DFT results

acetic acid adsorbed on amorphous SiO2 with 2.1 OSiMe3 and 2.1 OH per nm², coverage 0.69 per nm², intact by HSE06-D3//r2SCAN+rVV10 (remark: not checked against measurements; one small patch, and a learned potential made the glass; the surface is metastable, as it has a lower form; at best metastable, as a reacted form is lower in r2SCAN+rVV10) => adsorption energy, negative when adsorption is favourable -0.74 eV
OC(O)CC(O)CF$_2$O/Cu(111) adsorption system by optB88-vdW//rev-vdW-DF2 (remark: the same calculation in rev-vdW-DF2 missed its lab check) => E$_f$ (vs. H$_2$O(g), CH$_4$(g), HF(g), H$_2$(g)) 8.35 eV
a-InGaZnO (In:Ga:Zn = 1:1:4), Zn atom (bonded to 4 O; 3.72 Å from the defect) at interstitial H (charge +1; as a hydroxyl; nearest metals Ga at 2.4 Å, Zn at 2.6 Å, In at 2.6 Å, Ga at 3.1 Å and Ga at 3.5 Å) by DFT (r2SCAN) (remark: not checked against measurements; a learned potential made the glass; without the cell's charged background, about 0.2 eV higher per unit of positive charge; with the core hole its sign may differ) => Zn 1s binding energy shift without final-state effects, relative to the Zn average in the defect-free film 0.68 eV, Zn 1s binding energy shift without final-state effects, relative to the same atom in the absence of the defect 0.01 eV
amorphous InGaZnO$_4$ cooled from the melt at 270 K/ps, Ga atom (with a share of the trapped electrons; neighbours O at 1.85, 1.92 and 1.96 Å; nearest metal In at 2.76 Å; 1.69 Å from the defect) at an O vacancy (charge 0; the missing O was bonded to 1 In, 1 Ga and 2 Zn; nearest metals Ga at 1.7 Å, In at 1.8 Å, Zn at 2.5 Å, Zn at 2.6 Å and Ga at 3.4 Å) by HSE06 ΔSCF on r2SCAN geometries (remark: not checked against measurements; a learned potential made the glass) => gallium 2p core-level binding energy minus its mean value in the film without defects -0.50 eV
Pca2₁ HfO$_2$ with 6.25% Si on the cation sites, (111) film at -2% biaxial strain, one quasi-random Hf30Si2O64 cell, uniform polarization reversal with the polar and spacer layers swapping roles by DFT (r2SCAN) (remark: not checked against measurements; another path to the same state is lower) => ΔE$_{sw}$ (switching barrier) 19.4 meV per formula unit
chemisorbed O atom on acac-modified Ru(0001) (ligand density 1.9 nm⁻²), 1.59 nm² cell, acac: acetylacetonate by optB88-vdW//rev-vdW-DF2 (remark: the same calculation in rev-vdW-DF2 missed its lab check on clean surfaces) => formation energy relative to H$_2$O(g) and H$_2$(g) -0.49 eV
the reaction BHOC(CH3)(CHC(CH3)(O))* → acac* + BH* on Mo(111), acac: acetylacetonate by RPBE//rev-vdW-DF2 (remark: not checked against measurements) => energy of reaction with all species adsorbed separately -0.29 eV
Hf(MeCp)2Me(OMe) adsorbed on TiN(111), with a full layer of O in the places of the next N, coverage 0.68 per nm², intact by r2SCAN+rVV10 (remark: an idealized termination; a bond of the surface opens) => net Bader charge of the adsorbate 0.21 e, Φ(with adsorbate) − Φ(without adsorbate) -2.00 eV